First-principles data

At the ωB97M-V//r²SCAN+rVV10 level, the reaction O-H* + Mo(C6H6)2 → O-Mo(C6H6)(C6H6·H)* at a full inhibitor layer of (dimethylamino)trimethylsilane (bound by SiMe3(NMe2) + H* → SiC3H9* + C2H7N; 2.8 per nm²), less one molecule per cell, on a-SiO2 (4.1 OH/nm²) (1.45 nm² cell) (remark: not checked against measurements; a structure isn't fully relaxed; one patch of a glass that a learned potential made; the slab has a lower form) shows a transition-state energy relative to the separated reactants of 1.80 eV, a shift of the transition-state energy by the inhibitor, inhibited less uninhibited surface, each at its best site of 1.72 eV and an adsorbed-product state energy with respect to the isolated reactants of -0.03 eV.
According to PBE0-D3(BJ) on r²SCAN+rVV10 geometries, the reaction Al-O + H2O → Al-OH + H-O of one molecule with one Al-O bond in a-Zr2Al2O7 (mean over 3 typical bonds) (remark: barely checked against measurements; a learned potential made the glass; probably about 0.2 eV too low, to judge by coupled cluster on molecules; the search is unsure in glasses with a metal; many such bonds gave no path; at some sites the attacked bond doesn't fully break; at some sites a higher saddle may lie on the way) has a ΔE‡ (relative to the separated gas molecule and glass) of 1.29 eV.
According to optB88-vdW//r²SCAN+rVV10, the reaction HfCl4 → HfCl3* + Cl* at a full inhibitor layer of aniline (bound by aniline → C6H6N* + ½ H2; 3.9 per nm²), less one molecule per cell, on bare Cu(100) surface (1.01 nm² cell) (remark: not checked against measurements) has a transition-state energy relative to the separated reactants of -1.17 eV, a transition-state energy relative to the adsorbed state of 0.66 eV, a shift of the transition-state energy by the inhibitor, inhibited less uninhibited surface, each at its best site of -0.32 eV and an adsorbed-product state energy with respect to the isolated reactants of -1.23 eV.
According to ωB97M-V//r²SCAN+rVV10, the reaction [C2F3O2]* + HfCp(NMe2)3 → NMe2* + [C2F3O2]Hf(C5H5)(NMe2)2 (HfCp(NMe2)3 = (cyclopentadienyl)tris(dimethylamido)hafnium) at a full inhibitor layer of CF3COOH (bound by CF3COOH + NH2* → C2O2F3* + NH3; 3.4 per nm²) on amorphous Si3N4 with 4.3 NH2 and 4.3 NH per nm² (1.16 nm² cell) (remark: not checked against measurements; a higher saddle may lie on the way; its edge-sharing tetrahedra may be unusually reactive; one patch of a glass that a learned potential made; the slab has a lower form) has a transition-state energy relative to the separated reactants of 2.02 eV and a transition-state energy relative to the adsorbed state of 2.92 eV.
At the r²SCAN+rVV10 level, the reaction HfCp(NMe2)3 → C11H22HfN3* + H* (by C-H scission; HfCp(NMe2)3 = (cyclopentadienyl)tris(dimethylamido)hafnium) at a full inhibitor layer of octylphosphonic acid (bound by OctPO3H2 → PC8H18O3* + ½ H2; 5.4 per nm²) on bare W(110) surface (1.48 nm² cell) (remark: not checked against measurements; a surface atom is drawn up, over an unknown barrier; from a constrained structure, not a true saddle) shows a transition-state energy relative to the separated reactants of 11.05 eV, a transition-state energy relative to the adsorbed state of 11.62 eV and a shift of the transition-state energy by the inhibitor, inhibited less uninhibited surface, each at its best site of 14.26 eV.
According to r²SCAN+rVV10, the reaction [C5H7O2]* + HfCl4 → Cl* + [C5H7O2]HfCl3* at a full inhibitor layer of acetylacetone (enol) (bound by Hacac → C5H7O2* + ½ H2; 3.4 per nm²) on TiN (100), bare (1.78 nm² cell) (remark: not checked against measurements; an unconfirmed saddle) has a transition-state energy relative to the separated reactants of 0.41 eV and a transition-state energy relative to the adsorbed state of 0.80 eV.
According to ωB97M-V//r²SCAN+rVV10, the reaction SiH2(g) + Cl* → SiH2Cl* (insertion in a surface bond) at a surface Ge atom next to Si on Cl-covered Si(001)-2×1 (2.36 nm² cell) (remark: not checked against measurements; a higher saddle may lie on the way; a lower path may exist; a structure isn't fully relaxed) has a transition-state energy relative to the separated reactants of -0.56 eV.
According to rev-vdW-DF2//r²SCAN+rVV10, the reaction Ru(dmpd)2 → C14H21Ru* + H* (by C-H scission; Ru(dmpd)2 = bis(2,4-dimethylpentadienyl)ruthenium) at a full inhibitor layer of butanethiol (bound by BuSH → C4H9S* + ½ H2; 5.7 per nm²), less one molecule per cell, on bare Ru(0001) (1.57 nm² cell) (remark: not checked against measurements; an unconfirmed saddle) has a transition-state energy relative to the separated reactants of 2.75 eV, a transition-state energy relative to the adsorbed state of 3.32 eV and a shift of the transition-state energy by the inhibitor, inhibited less uninhibited surface, each at its best site of 5.70 eV.
At the r²SCAN+rVV10 level, the reaction Hf(NEtMe)4 → Hf(NEtMe)3* + NEtMe* (Hf(NEtMe)4 = tetrakis(ethylmethylamido)hafnium) on bare amorphous HfO2 (1.19 nm² cell) (remark: this method missed its lab check on barriers; crowded by its periodic images; one patch of a glass that a learned potential made) shows a transition-state energy relative to the separated reactants of -3.34 eV.
At the ωB97M-V//r²SCAN+rVV10 level, the reaction [C2F3O2]* + Mo(CO)6 → [C2F3O2]Mo(CO)5* + CO at a full inhibitor layer of CF3COOH (bound by CF3COOH + OH* → C2O2F3* + H2O; 3.6 per nm²) on a-Al2O3 (7.2 OH/nm²) (1.11 nm² cell) (remark: not checked against measurements; an unconfirmed saddle; one patch of a glass that a learned potential made; the slab has a lower form) shows a transition-state energy relative to the separated reactants of 0.81 eV and a transition-state energy relative to the adsorbed state of 1.46 eV.
According to HSE06-D3(BJ)//r²SCAN+rVV10, the reaction Hf(NEtMe)4 → Hf(NEtMe)3* + NEtMe* (dissociative adsorption) on clean monoclinic ZrO2(-111) (1.33 nm² cell) (remark: r2SCAN+rVV10 missed its lab check on barriers; a lower path may exist; crowded by its periodic images) has a transition-state energy relative to the separated reactants of -2.95 eV and an E_a,rev of 0.30 eV.
According to rev-vdW-DF2//r²SCAN+rVV10, the reaction [C2H5O]* + MoCl5 → Cl* + [C2H5O]MoCl4 at a full inhibitor layer of ethanol (bound by EtOH + OH* → C2H5O* + H2O; 5.6 per nm²) on model native oxide of Cu: Cu2O(100), bridging OH coverage 5.6 per nm² (1.43 nm² cell) (remark: not checked against measurements; from a constrained structure, not a true saddle) has a transition-state energy relative to the separated reactants of 0.28 eV.
At the optB88-vdW//r²SCAN+rVV10 level, the reaction Mo(cht)(CO)3 → Mo(cht)(CO)2* + CO* (Mo(cht)(CO)3 = tricarbonyl(cycloheptatriene)molybdenum) on bare Mo(110) surface (1.12 nm² cell) (remark: r2SCAN+rVV10 missed its lab check on barriers; a higher saddle may lie on the way) shows a transition-state energy relative to the separated reactants of -4.64 eV.
At the HSE06-D3(BJ)//r²SCAN+rVV10 level, the reaction N-H* + Mo(C6H6)2 → N-Mo(C6H6)(C6H6·H)* on AlN(0001) surface terminated by NH2 on three quarters of the top Al and by NH3 on the remaining quarter (1.00 nm² cell) (remark: r2SCAN+rVV10 missed its lab check on barriers; a lower path may exist; a structure isn't fully relaxed; the polar slab has an unscreened field) shows a transition-state energy relative to the separated reactants of 3.08 eV.
At the rev-vdW-DF2//r²SCAN+rVV10 level, the reaction MoOF4 → MoOF3* + F* on wurtzite CoO(0001) with 5.7 bridging OH per nm² (a model of cobalt's native oxide) (1.40 nm² cell) (remark: r2SCAN+rVV10 missed its lab check on barriers; a higher saddle may lie on the way; other bonds change too; this method nearly closes the oxide's gap) shows a transition-state energy relative to the separated reactants of -1.90 eV.